At the transition-state theory on optB88-vdW//r2SCAN+rVV10 (no better than guessing on published processes) level, the initial uptake of MoOCl4 with no inhibitor on clean cobalt (0001) versus OH-terminated amorphous SiO2 (4.1 OH/nm²) (precursor pressure at the surface 10 Pa) (remark: r2SCAN+rVV10 missed its lab check on sticking probabilities; first steps on ideal surfaces, not a film's selectivity; one patch of a glass that a learned potential made; the slab has a lower form; this approach missed its lab check on selectivity; uptake on Co(0001) may be too high) shows a log10 of the uptake rate on Co(0001) over that on SiO2 (250 °C) of 1.1, a log10 of the uptake rate on Co(0001) over that on SiO2 (400 °C) of 1.9 and a log10 of the uptake rate on Co(0001) over that on SiO2 (550 °C) of 2.4.